DFT results

| Crystal | Theory | Remark | d_Ti–N of the adsorbed species [Å] | d_N–H of the adsorbed species [Å] |
|---|---|---|---|---|
| Ti(HBr)(NH2)Br3 adsorbed on the N/Ti-terminated TiN(100) surface | rev-vdW-DF2 | a bond is so stretched that an adsorbate may be little more than its pieces; some starts fell apart, so it may be short-lived | 2.07 | 1.02 |